| Formula | Space group | Functional | Density [g/cm³] | Energy above competing phases [meV/atom] | experimental value |
|---|---|---|---|---|---|
| tetragonal Ag<sub>2</sub>BaGeS<sub>4</sub> | I-42m | DFT (r2SCAN) | 4.85 | -33 | density = 4.93 g/cm³ (tetragonal, calculated from X-ray cell) |